Q: What does PBE give for Ba2LaTaO6 in R-3 (+1.5% biaxial strain in the (0001) plane)?
A: The strain along the (0001) plane normal is -1.356 %.

Task: estimate the PBE result for 2H delafossite CuGaO2 (+0.8% biaxial strain in the (0001) plane).
Answer: strain along the (0001) plane normal -0.323 %

Task: estimate the PBE+D3(BJ) result for In2Ga2Se3Te in P3m1, no. 156 (+1% biaxial strain in the (0001) plane).
Answer: strain along the (0001) plane normal -0.682 %

Task: estimate the PBE result for MgZn2O3 in P3m1, no. 156 (+0.75% biaxial strain in the (0001) plane).
Answer: strain along the (0001) plane normal -0.537 %

Q: What does PBEsol give for Cd2AsCl in R3m, no. 160 (+1.6% biaxial strain in the (0001) plane)?
A: The strain along the (0001) plane normal is -1.472 %.

Q: What does PBEsol give for Ti3O in P312, no. 149 (-1% biaxial strain in the (0001) plane)?
A: The strain along the (0001) plane normal is 0.584 %.

Q: What does PBEsol give for InGaSb2 in P3m1 (+1% biaxial strain in the (0001) plane)?
A: The strain along the (0001) plane normal is -0.456 %.

Q: What does PBE+D3(BJ) give for ZrVS4 in P-6m2, no. 187 (-0.5% biaxial strain in the (0001) plane)?
A: The strain along the (0001) plane normal is 0.253 %.

Q: What does PBEsol give for MnNbAs2 in P-3m1, no. 164 (+1% biaxial strain in the (0001) plane)?
A: The strain along the (0001) plane normal is -1.080 %.

Q: What does r2SCAN give for NaNbO3 in R3m, no. 160 (+0.8% biaxial strain in the (0001) plane)?
A: The strain along the (0001) plane normal is -0.675 %.

Task: estimate the PBEsol result for MnB2 in P6/mmm, no. 191 (+0.8% biaxial strain in the (0001) plane).
Answer: strain along the (0001) plane normal -0.584 %

Q: What does PBE+D3(BJ) give for Zn2PCl in P3m1 (-1.2% biaxial strain in the (0001) plane)?
A: The strain along the (0001) plane normal is 0.627 %.

Q: What does rev-vdW-DF2 give for ScGe2SbTe5 in P3m1, no. 156 (-2% biaxial strain in the (0001) plane)?
A: The strain along the (0001) plane normal is 1.612 %.

Q: What does r2SCAN give for La3AgGeS7 in P63, no. 173 (+1% biaxial strain in the (0001) plane)?
A: The strain along the (0001) plane normal is -0.848 %.

Q: What does r2SCAN give for Ti3VAl2C2 in P3m1, no. 156 (-1% biaxial strain in the (0001) plane)?
A: The strain along the (0001) plane normal is 0.557 %.

Q: What does r2SCAN give for Ti2Si3C5 in R3m (-1.2% biaxial strain in the (0001) plane)?
A: The strain along the (0001) plane normal is 0.588 %.

Task: estimate the PBE result for ordered Mg0.75Zn0.25O in R-3m, no. 166 (-2% biaxial strain in the (0001) plane).
Answer: strain along the (0001) plane normal 0.913 %

Task: estimate the PBEsol result for CoNi4Cu5 in P-6m2 (-2.25% biaxial strain in the (0001) plane) (remark: doubtful).
Answer: strain along the (0001) plane normal 1.406 %

Q: What does PBE give for ZrTiInN in P-6m2, no. 187 (-2.25% biaxial strain in the (0001) plane)?
A: The strain along the (0001) plane normal is 1.640 %.

Q: What does r2SCAN give for Pt3Pd3GeSi2 in P-62m, no. 189 (+1.2% biaxial strain in the (0001) plane)?
A: The strain along the (0001) plane normal is -1.823 %.

Task: estimate the PBEsol result for Pt3NiAl4 in R3, no. 146 (+1.2% biaxial strain in the (0001) plane).
Answer: strain along the (0001) plane normal -1.067 %

Task: estimate the PBEsol result for InAlO3 in R32, no. 155 (+1% biaxial strain in the (0001) plane).
Answer: strain along the (0001) plane normal -0.816 %

Q: What does PBEsol give for Cu2SSe in P3m1 (-1% biaxial strain in the (0001) plane)?
A: The strain along the (0001) plane normal is 0.557 %.

Task: estimate the PBE result for ordered Ga0.5Al0.5N in P3m1, no. 156 (+1% biaxial strain in the (0001) plane).
Answer: strain along the (0001) plane normal -0.482 %